Simulation summary

1. orthorhombic Ba3 O9 Ti2 Zr1 [Amm2, #38], -3% uniaxial strain along [100]: PBE (remark: doubtful) hole effective mass m<sub>h</sub>* harmonically averaged over directions 1.605 m₀
2. monoclinic Cl4 Zr1 [P2/c, #13], +0.75% shear strain between [010] and [001]: PBE+D3(BJ) (remark: doubtful) hole effective mass m<sub>h</sub>* harmonically averaged over directions 1.855 m₀
3. hexagonal C2 Si1 Zr1 [P6<sub>3</sub>mc, #186], -3% biaxial strain in the (0001) plane: PBEsol hole effective mass m<sub>h</sub>* harmonically averaged over directions 0.571 m₀, strain-induced change in total energy 26.50 meV per atom, average in-plane stress (σ<sub>xx</sub> + σ<sub>yy</sub>)/2 (tensile > 0) -11.25 GPa
4. MgHgS2 [R3m]: LDA hole effective mass m<sub>h</sub>* harmonically averaged over directions 0.244 m₀
5. Ge1 Se1, atomically thin sheet, +3% biaxial strain in its plane: r²SCAN+rVV10 hole effective mass m<sub>h</sub>* harmonically averaged over directions 0.308 m₀
6. Sr2MgPb2O7 [P-421m]: PBE+D3(BJ) (remark: doubtful) hole effective mass m<sub>h</sub>* harmonically averaged over directions 1.241 m₀
7. trigonal Pt1 S4 Sn1 [P3m1, #156], +1.6% biaxial strain in the (0001) plane, other dimensions held: PBE+D3(BJ) (remark: doubtful) hole effective mass m<sub>h</sub>* harmonically averaged over directions 1.176 m₀
8. nitratine (NaNO3) [R-3c], +0.75% biaxial strain in the (11-20) plane: PBE (remark: doubtful) hole effective mass m<sub>h</sub>* harmonically averaged over directions 7.084 m₀
9. orthorhombic O8 Ti1 Zr3 [Amm2, #38]: PBEsol (remark: doubtful) hole effective mass m<sub>h</sub>* harmonically averaged over directions 1.657 m₀
10. orthorhombic Ga1 La1 O3 [Imma, #74]: LDA (VWN) (remark: doubtful) hole effective mass m<sub>h</sub>* harmonically averaged over directions 1.531 m₀
11. monoclinic Ag1 O4 Rb2 Sb1 [P2<sub>1</sub>/m, #11]: PBEsol (remark: doubtful) hole effective mass m<sub>h</sub>* harmonically averaged over directions 1.682 m₀
12. triclinic Ge1 O6 Si1 Sn1 [P1, #1]: r2SCAN hole effective mass m<sub>h</sub>* harmonically averaged over directions 3.742 m₀
13. orthorhombic Ge3 O8 Sn1 [Immm, #71], +1.2% uniaxial strain along [010]: PBEsol hole effective mass m<sub>h</sub>* harmonically averaged over directions 1.339 m₀, strain-induced change in total energy 1.442 meV per atom, tension-positive uniaxial stress 4.213 GPa
14. trigonal Al1 B1 N2 [P3m1, #156], -1% biaxial strain in the (0001) plane: LDA hole effective mass m<sub>h</sub>* harmonically averaged over directions 0.872 m₀
15. cubic perovskite BaTiO<sub>3</sub>, +1.8% shear strain between [001] and [110]: r2SCAN (remark: doubtful) hole effective mass m<sub>h</sub>* harmonically averaged over directions 1.188 m₀
16. Rb4Br3Cl [Im-3m]: WC hole effective mass m<sub>h</sub>* harmonically averaged over directions 1.073 m₀
17. glaserite-type K<sub>3</sub>NaSe<sub>2</sub>O<sub>8</sub> [P-3m1, #164]: PBEsol (remark: doubtful) hole effective mass m<sub>h</sub>* harmonically averaged over directions 5.682 m₀
18. Ge2ZrTiO6 [P4/mmm]: LDA (remark: doubtful) hole effective mass m<sub>h</sub>* harmonically averaged over directions 1.552 m₀
19. monoclinic Ge1 Mg2 N4 Si1 [Pc, #7]: PBE hole effective mass m<sub>h</sub>* harmonically averaged over directions 1.633 m₀
20. W2Se3S, sheet: PBEsol hole effective mass m<sub>h</sub>* harmonically averaged over directions 0.443 m₀
21. rhombohedral Hf1 La4 O14 Ti3 [R-3m, #166], -3.6% biaxial strain in the (0001) plane: PBE hole effective mass m<sub>h</sub>* harmonically averaged over directions 0.664 m₀, strain-induced change in total energy 37.97 meV per atom, average in-plane stress (σ<sub>xx</sub> + σ<sub>yy</sub>)/2 (tensile > 0) -13.07 GPa
22. monoclinic Ge1 Si1 [C2/c, #15], at 2 GPa: MS2 hole effective mass m<sub>h</sub>* harmonically averaged over directions 0.197 m₀
23. orthorhombic Mg1 Pb1 S1 Se1 [Pmm2, #25]: PBE hole effective mass m<sub>h</sub>* harmonically averaged over directions 0.341 m₀
24. cubic spinel ZnIn<sub>2</sub>O<sub>4</sub>, -1% uniaxial strain along [111]: PBE (remark: doubtful) hole effective mass m<sub>h</sub>* harmonically averaged over directions 1.657 m₀